Within DFT-LDA, AgHg2BSe2S2 (No. 31) (remark: doubtful: it includes the strain energy of another functional's geometry) is found to have an energy of mixing from AgHg2BS4 and AgHg2BSe4 in the Pmn21 structure of -8.657 meV/atom.
Within GGA-PBEsol, InFeVBr6 (No. 149) (remark: not the ground state) is found to have a bulk modulus of 17 GPa.
Within DFT-LDA, In2SeCl4 (No. 139) (remark: doubtful) is found to have a mean electronic relative permittivity of 5.479 and a long-wavelength refractive index (mean over directions) of 2.341.
RhCo3Pt2 (No. 10) was studied in PET-OMat-S (machine-learned potential), where its shear modulus (Hill average) equals 101.5 GPa, its Young's modulus (Hill average) equals 230.7 GPa, its Poisson's ratio (Hill average) equals 0.136, its longitudinal speed of sound in a polycrystal equals 4.137 km/s, its transverse speed of sound in a polycrystal equals 2.685 km/s and its elastic Debye temperature equals 371.4 K.
Within GGA-PBEsol, Zn2HgSTe2 (No. 44) (remark: without LO-TO splitting) is found to have a highest zone-center phonon of 246 cm⁻¹.
Within TPSS, Ga3NPSb (No. 156) (under 2 GPa pressure) is found to have a density of states within about 0.2 eV of the Fermi level of 0.171 states/eV per atom.
Within GW (G₀W₀@r²SCAN), Ba2AuO2F (No. 166) is found to have a calculated smallest direct gap of 3.617 eV.
Within r²SCAN, ScPdNiIn (No. 216) is found to have a phonon-limited resistivity at 300 K of 18 μΩ cm.
Within HSE, CdHgZn2Se4 (No. 111) is found to have a calculated band gap of 1.3 eV.
Within r²SCAN, Cu3AgIn (Cm) is found to have a density of states within about 0.2 eV of the Fermi level of 0.275 states/eV per atom.
CdHgZn2Te4 (No. 38) was studied in GGA-PBEsol, where its hole mass (harmonic mean over directions) equals 0.082 m_e, its shear modulus (Hill average) equals 18.15 GPa, its Young's modulus (Hill average) equals 48.09 GPa, its Poisson's ratio (Hill average) equals 0.325 and its longitudinal speed of sound in a polycrystal equals 3.306 km/s.
BaGa4Zn3 (No. 123) was studied in GGA-PBEsol, where its bulk modulus equals 59 GPa.
NbNi3 (No. 69) was studied in r²SCAN, where its lattice constant a equals 5.099 Å, its lattice constant b equals 5.101 Å, its lattice constant c equals 7.415 Å, its density equals 9.264 g/cm³, its mean distance to the nearest neighbour equals 2.549 Å and its mean distance from Ni to its 12 nearest neighbours equals 2.574 Å.
Within GGA-PBEsol, Ge2SnS4 (No. 12) is found to have a formation energy of -0.3 eV per atom.
rock-salt lead sulfide (+4.5% [110]/[001] shear strain) was studied in HSE, where its calculated smallest direct gap equals 0.755 eV. Experimentally, unstrained PbS (rocksalt, Fm-3m) has a smallest direct gap of 0.41 eV (300 K).
Within DFT-LDA, CsLiMgS2 (No. 119) is found to have a formation energy of -1.5 eV per atom.
Within DFT-LDA, MgPbS2 (No. 186) is found to have a volume of 24 Å³ per atom.
ZrPb2S5Se (No. 156) was studied in PET-OMat-S+D3(BJ) (machine-learned potential), where its formation energy equals -0.6 eV per atom.
Within HSE, Co4ZrTaSi4 (No. 65) ((001) plane strained biaxially by +0.8%) is found to have a calculated band gap of 0.0 eV.
LaRhNiP2 (No. 119) was studied in r²SCAN, where its formation energy equals -1.1 eV per atom.
Within Stillinger-Weber (force field), Cd5S3Se2 (No. 119) (uniaxial strain ∥ [001]: +1%) is found to have an energy relative to the unstrained cell of 0.630 meV/atom and a uniaxial stress, positive in tension of 0.781 GPa.
Within DFT-LDA, RuNi3Si2 (No. 99) is found to have a formation energy of -0.5 eV per atom.
HgGaI (No. 156) was studied in TM (remark: doubtful: the gap is so narrow that the bands may be crossed or inverted), where its calculated smallest direct gap equals 1.498 eV.
SrIrCuZn (R3m) (-1.5% uniaxial strain along [1-100], other dimensions held) was studied in r²SCAN, where its density of states within about 0.2 eV of the Fermi level equals 0.422 states/eV per atom, its mean Fermi velocity equals 5.033 10⁵ m/s, its energy relative to the unstrained cell equals 2.618 meV/atom and its uniaxial stress, positive in tension equals -2.688 GPa.
Within PET-MAD-S 1.6 (machine-learned potential), ScZrN (No. 187) ((11-20) plane strained biaxially by -0.75%) is found to have a lowest optical phonon at the zone centre (negative if imaginary) of 70.21 cm⁻¹.
Within GGA-PBEsol, YIn5Bi2O14 (C2/m) is found to have a hole mass (harmonic mean over directions) of 1.257 m_e, a shear modulus (Hill average) of 60.31 GPa, a Young's modulus (Hill average) of 160.0 GPa, a highest zone-centre vibration of the computed cell of 704.2 cm⁻¹, a Poisson's ratio (Hill average) of 0.327 and a longitudinal speed of sound in a polycrystal of 5.547 km/s.
Within WC, Na2AgAuSe2 (No. 187) is found to have a volume of 23 Å³ per atom.
Ag2FeInO4 (No. 12) was studied in r²SCAN, where its bulk modulus equals 136 GPa.
Hf4AuZn (Cmmm) was studied in HISS, where its density of states within about 0.2 eV of the Fermi level equals 0.415 states/eV per atom.
Within PET-MAD-S 1.6 (machine-learned potential), BaPbF6 (R-3) (+4.5% shear strain between [1-100] and [0001]) is found to have an energy relative to the unstrained cell of 1.374 meV/atom and a shear stress of 0.668 GPa.
Ba2MgS2I2 (I4/mmm) was studied in r²SCAN, where its lowest optical phonon at the zone centre (negative if imaginary) equals 53.87 cm⁻¹, its mean electronic relative permittivity equals 4.354, its long-wavelength refractive index (mean over directions) equals 2.087 and its birefringence (extraordinary less ordinary index) equals 0.012.
Within PET-OMAD-S (machine-learned potential), Y2VBiO8 (No. 119) is found to have a shear modulus (Hill average) of 41.57 GPa, a Young's modulus (Hill average) of 112.0 GPa, an elastic constant C11 of 201.8 GPa, an elastic constant C12 of 59.88 GPa, an elastic constant C13 of 81.48 GPa and an elastic constant C33 of 266.9 GPa.